DFT results

rubidium potassium calcium antimonide (RbKCa2Sb2) [P4mm] by r2SCAN -> lattice constant a 5.362 Å, lattice constant c 8.381 Å, density 3.089 g/cm³, mean distance to the nearest neighbour 3.319 Å, mean distance from Ca to its 4 nearest neighbours 3.158 Å